Calculated properties

Q: What does RPBE//rev-vdW-DF2 give for atomic Si adsorbed on Si-terminated CoSi2(111) precovered with 16.1 Si per nm² (surface cell area 1.12 nm²) (remark: the same calculation in rev-vdW-DF2 missed its lab check on clean surfaces)?
A: The E_form using SiH4 gas and H2 gas as references is 0.41 eV and the weakening of adsorption relative to the clean surface (positive if weaker) is 0.57 eV.

Task: estimate the r²SCAN+rVV10 result for the reaction Zn* + 2 F* + SiH4(g) → Zn vacancy + ZnHF(g) + SiH3F(g) at a top Zn atom (originally bonded to 5 F) on ZnF2 (110) (1.65 nm² surface cell) (remark: this method missed its lab check on which materials etch).
Answer: overall energy of reaction per atom etched 3.12 eV

Q: What does B3LYP-D4/C-PCM give for the second transition state in the aqueous cleavage of the Si-O bond of Si(CH(CH3)2)(OH)2-OSiH3 (a cluster model of a low-k film or a silane's monolayer) by acid hydrolysis with H3O⁺ (3 further explicit waters, etchant at 1 mol/L, associative path; at this point: Si-O breaks and H transfer)?
A: The Si–O_LG distance (LG: leaving group) is 2.121 Å and the abs(ν_imag) is 496 cm⁻¹.

Q: What does r2SCAN give for an In atom (with a share of the trapped electrons; neighbours O at 2.10, 2.14, 2.25 and 2.41 Å; nearest metal Ga at 2.60 Å; 4.86 Å from the defect) at interstitial H (charge -1; as a hydroxyl; nearest metals Ga at 2.5 Å, In at 2.5 Å, Ga at 2.6 Å, Ga at 3.0 Å and Ga at 3.0 Å) in amorphous InGaZnO_x (In/Ga/Zn molar ratio 2/3/1) (remark: not checked against measurements; a learned potential made the glass; it may ionize in a larger cell; metals trap two of the electrons, and in HSE06 such forms are almost never as stable as charge +1; without the cell's charged background, about 0.2 eV higher per unit of positive charge; with the core hole its sign may differ)?
A: The ΔE_B(In 1s, initial state) with respect to the pristine-film In average is -0.02 eV and the initial-state contribution to the In 1s binding energy shift, referenced to the same atom with no defect present is -0.48 eV.

Task: estimate the rev-vdW-DF2 result for CH3N(C)CHCNC/Co(0001).
Answer: d_min(C–Co), adsorbate C to surface Co 1.80 Å, longest carbon-nitrogen bond length in the adsorbate 1.46 Å and C-C bond length of the adsorbed species 1.39 Å

Q: What does rev-vdW-DF2 give for F adsorbed on Ir(111) (F at 1.7 at./nm², strongest binding site)?
A: The largest shift in a host atom's position is 0.07 Å and the elastic strain energy stored in the host lattice is 0.06 eV.

Task: estimate the r2SCAN result for Si-site In (In_Si) in hafnon (hafnium silicate) (remark: this charge state isn't settled).
Answer: d_NN(In–O) at q = -1 1.93 Å, In displacement from the ideal lattice site, charge state -1 0.01 Å, d_NN(In–O) at q = -3 2.09 Å and In displacement from the ideal lattice site, charge state -3 0.68 Å

Q: What does r²SCAN ΔSCF give for a hydroxyl's O at an O vacancy holding two H (charge +2) in amorphous InGaZnO_x (In/Ga/Zn molar ratio 1/3/6) (remark: a learned potential made the glass; without the cell's charged background, about 0.2 eV higher per unit of positive charge; some sites aren't minima in HSE06; some sites include a lasting rearrangement of the glass)?
A: The O 1s XPS binding-energy shift from the element's mean in the defect-free film (4-site average) is 1.37 eV, the shift in O 1s core-electron binding energy (ΔCEBE) from the O average of the film without defects, minimum of 4 sites is 1.00 eV and the ΔBE(O 1s) relative to the O mean in the defect-free film (max of 4 sites) is 1.89 eV.

Task: estimate the PBE0-D3(BJ)//ωB97X-D3(BJ) result for the vapor-phase conversion of Pt(CH2CHCH2)2 and AlCl3 into Pt(CH2CHCH2)Cl and Al(CH2CHCH2)Cl2 by exchange of ligands (remark: not checked against measurements).
Answer: H(products) − H(reactants) at 298 K 112.1 kJ mol⁻¹

Q: What does HSE06-D3(BJ)//r²SCAN+rVV10 with a ωB97M-V cluster correction give for the reaction Si2H6(g) → SiH3* + SiH3* (dissociative adsorption) at the two atoms of one dimer (bare Ge and bare Ge) on otherwise hydrogen-covered germanium (001)-(2×1) surface (2.56 nm² surface cell) (remark: not checked against measurements)?
A: The adsorption energy before reaction (negative if bound) is -0.53 eV and the E(product) − E(separated reactants) is -2.27 eV.

Task: estimate the PBE0-D3(BJ)//ωB97X-D3(BJ) result for the gas-phase dissociation SiMe3(OCH2CF3) → SiMe2(OCH2CF3) + CH3 (remark: not checked against measurements).
Answer: BDE at 0 K 3.84 eV

Task: estimate the RPBE + transition-state theory with a kT/h prefactor result for an O_3≡Si• defect near the interface of SiO2 on the polar faces of 4H-SiC (4.6 Å into the amorphous SiO2 from interface 1, the Si face, (0001), of 4H-SiC against SiO2, total charge 0, reaction: Si-H + H′2 → Si-H′ + HH′) (remark: one path at one site in one model; the same calculation in HSE06 missed its lab check).
Answer: decadic logarithm of the forward rate constant in 1/s, corrected for zero-point energy, at 125 °C -23.3, decadic logarithm of the forward rate constant in 1/s, corrected for zero-point energy, at 400 °C -8.3, log10(k_reverse [s⁻¹]) at 125 °C, incl. ZPE -22.9 and log10(k_reverse [s⁻¹]) at 400 °C, incl. ZPE -8.1

Task: estimate the rev-vdW-DF2 result for the reaction Mo(HCl)NCl3* → MoNCl3* + HCl* on Mo/N-terminated β-Mo2N(001) (remark: this method puts whole depositions too far uphill).
Answer: reaction energy relative to isolated adsorbed species, without coadsorbate interactions -0.42 eV

Task: estimate the r2SCAN result for a complex of Si-site B and a Si vacancy defect (B_Si–Vac_Si) in 4H-silicon carbide (both defect sites at hexagonal (h) Si positions, net magnetization 1 μB in charge state 0 and 0 μB in charge state -1) (remark: the same atoms are lower as another defect; may be a broken-symmetry spin state; the spin is unsure; this method missed its lab check).
Answer: ε(−/0) − E_v 0.63 eV and E_c − ε(−/0) 1.98 eV

Q: What does r²SCAN+rVV10 give for an unsupported 3-cation-layer (111) slab cleaved from ferroelectric o-ZrO2 (Pca21) (polar axis along c, 4 H2O adsorbed on each surface and 1 H⁺ transferred from the positive to the negative surface per 46 Å² cell) (remark: not checked against measurements)?
A: The cation layer 1 effective coordination number (layers numbered from the +P face) is 6.8, the cation layer 2 effective coordination number (layers numbered from the +P face) is 6.7 and the cation layer 3 effective coordination number (layers numbered from the +P face) is 6.6.

Task: estimate the B2GP-PLYP-D3(BJ)//ωB97X-D3(BJ) result for the reaction Nb(SH)2(g) + e⁻ → Nb(SH)⁻(g) + SH(g) (remark: not checked against measurements; a ground state's spin is unsure; spin-contaminated).
Answer: E_th (thermochemical, 0 K) 2.94 eV